Computed values

hexagonal Ge2Ni6P (P-62m, #189), (0001) plane strained biaxially by +2% by DFT-r2SCAN → electronic density of states near the Fermi level (within about 0.2 eV) 0.211 states/eV per atom
trigonal Pt3Se4Te2 (P3m1, #156), (0001) plane strained biaxially by +2% by DFT (LDA) → electronic density of states near the Fermi level (within about 0.2 eV) 0.320 states/eV per atom, strain energy 9.436 meV/atom, mean biaxial stress (tension positive) 3.737 GPa
Ag3NiAl4 (R3) by DFT-PBEsol → electronic density of states near the Fermi level (within about 0.2 eV) 0.272 states/eV per atom
hexagonal AuMnP (P-62m, #189), same cell size and shape as MnNiP by rev-vdW-DF2 → electronic density of states near the Fermi level (within about 0.2 eV) 0.496 states/eV per atom, degree of spin polarisation around E_F -62.15 %, maximum local spin moment 1.379 μB
orthorhombic BLiSeTe (Pmm2, #25) by PBE+D4 → electronic density of states near the Fermi level (within about 0.2 eV) 0.154 states/eV per atom, mean Fermi speed 3.641 10⁵ m/s
TiWRu2 (P4/mmm), -3% biaxial strain in the (001) plane by DFT-PBE → electronic density of states near the Fermi level (within about 0.2 eV) 0.665 states/eV per atom, mean Fermi speed 5.096 10⁵ m/s
TaSnS4, sheet, -0.75% uniaxial strain in its plane, at right angles to a shortest lattice vector by DFT (LDA) → electronic density of states near the Fermi level (within about 0.2 eV) 0.422 states/eV per atom, strain energy 0.381 meV/atom, uniaxial stress as force per unit width (positive for tension) -0.551 N/m
tetragonal Co2IrPd2Si5 (P4mm, #99), under an applied pressure of 6 GPa by AM05 → electronic density of states near the Fermi level (within about 0.2 eV) 0.564 states/eV per atom
hexagonal AgAuCo2In2 (P-6m2, #187) by DFT-PBEsol (remark: not the ground state; doubtful) → electronic density of states near the Fermi level (within about 0.2 eV) 0.974 states/eV per atom
TiWZrC2 (R3m) by SCAN → electronic density of states near the Fermi level (within about 0.2 eV) 0.297 states/eV per atom
monoclinic Al4CoNi2Ti (Pm, #6) by revPBE → electronic density of states near the Fermi level (within about 0.2 eV) 0.572 states/eV per atom
trigonal MnNbP2 (P-3m1, #164), same cell size and shape as MnVP2 by WC → electronic density of states near the Fermi level (within about 0.2 eV) 0.570 states/eV per atom, mean Fermi speed 3.248 10⁵ m/s, degree of spin polarisation around E_F 2.79 %, maximum local spin moment 1.214 μB
trigonal MoPdTe4 (P-3m1, #164), under an applied pressure of 2 GPa by DFT-r2SCAN → electronic density of states near the Fermi level (within about 0.2 eV) 0.539 states/eV per atom
tetragonal Ba2O6SnTa (P4/mmm, #123) by LAK → electronic density of states near the Fermi level (within about 0.2 eV) 0.058 states/eV per atom
trigonal Si2Sn (P-3m1, #164) by PW91 → electronic density of states near the Fermi level (within about 0.2 eV) 0.279 states/eV per atom
MoAg (Pmma) by DFT-PBE → electronic density of states near the Fermi level (within about 0.2 eV) 0.821 states/eV per atom, mean Fermi speed 3.866 10⁵ m/s